Calculated properties

r²SCAN on r²SCAN+rVV10 geometries gives a surface Pt atom (bonded to H and 9 Pt; 0.1 Å above the adsorbate-free surface's top heavy atom; one of 3 alike) beside the adsorbed product of the step OMe* → H2C=O* + H* (earlier: OMe is adsorbed alone) on bare (111)-oriented platinum surface (adsorbed at an areal density of 0.94/nm²) (remark: the program warned about the relaxation's electronic state; the product may have lower forms) a Bader charge of Pt (ground state) of -0.02 e and a Bader charge of Pt (with the core hole, counting its charge) of 0.04 e. r2SCAN meta-GGA predicts that an added Pt atom in a-Ta$_{50}$C$_{25}$N$_{25}$ (initial guess: largest voids, structure relaxed, mean across sites) (remark: a learned potential made the glass) has a Bader charge of Pt (at rest) of -0.89 e, a Bader volume of Pt (at rest) of 19.7 Å³, a magnetic moment of Pt (at rest) of 0 μB and a distance from Pt to its nearest atom (at rest) of 2.18 Å.